formula, system, functional, remark, result
α-aluminium oxide, "C_Al-V_O complex, charge state +3", DFT-r2SCAN, -, Bader charge of O (mean over 2 atoms 1.2 Å from the defect's centre) -1.38 e; Bader charge of O (one atom 1.6 Å from the defect's centre) -1.36 e; Bader charge of O (one atom 2.5 Å from the defect's centre) -1.67 e; Bader charge of Al (mean over 2 atoms 2.8 Å from the defect's centre) 2.49 e; Bader charge of O (mean over 2 atoms 2.8 Å from the defect's centre) -1.67 e; Bader charge of O (mean over 2 atoms 3.1 Å from the defect's centre) -1.63 e
"dehydrated amorphous SiO2 with strained, exposed Si sites and 1.4 free OH/nm²", "O atom (bonded to H and C; donating an H bond to O) of intact adsorbed acetic acid, 0.69 nm⁻² coverage", r²SCAN on r²SCAN+rVV10 geometries, "one small patch, and a learned potential made the glass; the surface is metastable, as it has a lower form; at best metastable, as a reacted form is lower", "Bader charge of O (ground state) -1.23 e; Bader charge of O (with the core hole, counting its charge) -0.71 e; adsorbate's gain of Bader electrons with the core hole (which overstates the charge transfer) 0.16"
bare (-111) surface of monoclinic HfO2, "O atom (in HO2; bonded to O, and to 2 Hf of the surface) of reacted H2O2 (split into HO2 (on Hf) and H (on O)), 0.76 nm⁻² coverage", r²SCAN on r²SCAN+rVV10 geometries, other products may be lower, Bader charge of O (ground state) -0.64 e